1. O2 Rb1 Tl1 [R-3m]: a calculation of effective masses (r²SCAN on HSE06's structure, without spin-orbit coupling) r²SCAN mean hole effective mass m$_{h}$* 1.97 mₑ, m*$_{DOS}$,e 0.31 mₑ, m*$_{e}$ along the lightest axis 0.29 mₑ, m*$_{e}$ along the heaviest axis 0.36 mₑ, energy separation to the next conduction band at the CBM 4.23 eV, hole density-of-states effective mass 7.66 mₑ